Calculated properties

When ScHfV2O6 (space group P1) is calculated with r2SCAN+U, the bulk modulus is 190 GPa.
When CsAlCl4 (space group Pnma) is calculated with r2SCAN+rVV10, the bulk modulus is 14 GPa.